First-principles data

Formula  System  Method  Remark  Result
SiH2I_ad → SiH2_ad + I_ad on δ-Ni2Si (100) (Ni-terminated, axes b < a < c)  -  harmonic transition-state theory on r²SCAN+rVV10//rev-vdW-DF2  the same calculation in rev-vdW-DF2 missed its lab check on barriers; a pose with a barely broken bond is lower  lg(k_fwd/s⁻¹) at 200 °C 7.5; lg(k_fwd/s⁻¹) at 300 °C 8.4; lg(k_fwd/s⁻¹) at 400 °C 9.1
amorphous Al2O3 with 7.2 OH per nm²  C atom (in C2H6Al; bonded to 3 H and Al; one of 2 alike) of reacted AlMe3 (split into C2H6Al (on O) and CH3 (on Al)), coverage 0.90 per nm²  r²SCAN ΔSCF on r²SCAN+rVV10 geometries  its lab check passed, but had no case like this; one small patch, and a learned potential made the glass; the surface is metastable, as it has a lower form; other products may be lower  C 1s XPS binding energy referred to the vacuum level of the surface before adsorption and calibrated to a single measured peak 288.02 eV
isomerization of the cyclic adsorbate cyclo[C(CHC)CHCHCHCH]* to ring-opened CHCHCHC(CH)CHC* on Ru(0001)  -  rev-vdW-DF2  this method missed its lab check  energy barrier for the surface reaction from the adsorbed initial state 0.95 eV
Mo_2 on TiN(111) with the next N plane completely substituted by NH groups  adsorption only, no surface reaction  r²SCAN+rVV10  this method missed its lab check; rests on an intact structure that is metastable against reacting with the surface; an idealized termination  energy of the heaped or upright form less the flat-lying form 0.48 eV
α-cristobalite SiO2(101) with 4.9 single silanols per nm²  surface O atom (bonded to H and Si, and to Hf of the adsorbate; 0.2 Å below the adsorbate-free surface's top heavy atom) beside the adsorbed product of the step Ga-O-H* + HfCl4 → Ga-O-HfCl3* + HCl (earlier: GaMe3 binds at O-H and loses Me as CH4, then H2O replaces the grafted group's Me with OH, releasing CH4 (twice)), coverage 0.61 per nm²  PBEsol ΔSCF on r²SCAN+rVV10 geometries  its lab check passed, but had no case like this; the product may have lower forms  O 1s XPS binding energy referred to the vacuum level of the surface before adsorption and calibrated to a single measured peak 538.89 eV; O 1s binding energy shift relative to the substrate peak 0.95 eV
Cu2O(100) with a bridging OH density of 5.6 nm⁻², as a model of the native oxide on Cu  reaction O-H* + SiMe3(NMe2) → O-SiMe3* + HNMe2 (SiMe3(NMe2) = (dimethylamino)trimethylsilane), 1.43 nm² periodic slab, gas held at 10 Pa  transition-state theory on rev-vdW-DF2//r²SCAN+rVV10  this method missed its lab check on sticking probabilities  Arrhenius activation energy of the reaction from the adsorbed state at 250 °C 0.80 eV; log10[k(250 °C)/s⁻¹] for the adsorbed precursor state reacting 4.2; log10(k_rev/s⁻¹) at 250 °C -2.1; log10 of the reaction probability per impingement at T = 250 °C -6.3
near-interfacial V_O in an amorphous HfO2/InGaZn4O7 bilayer, both layers amorphous  5.1 Å from interface 2 in a-InGaZn4O7, coordinated by 2 Ga and 2 Zn  TASK  one site in one model; the glass itself may hold the carrier; the defect moves or rebonds away from this site; a lower structure may be missing; the same calculation in HSE06 missed its lab check  ε(+2/0) − E_VBM, a-InGaZn4O7 2.20 eV
hydroxylated monoclinic ZrO2(-111) with 4.5 bridging OH nm⁻²  reaction Hf(MeCp)2Me(OMe) → Hf(MeCp)2(OMe)* + Me* (Hf(MeCp)2Me(OMe) = methoxo(methyl)bis(methylcyclopentadienyl)hafnium), 1.33 nm² periodic slab, gas held at 10 Pa  transition-state theory on HSE06-D3(BJ)//r²SCAN+rVV10  r2SCAN+rVV10 missed its lab check on sticking probabilities; includes a rearrangement of the surface; with estimated vibrations  log10[k(250 °C)/s⁻¹] for the adsorbed precursor state reacting 3.5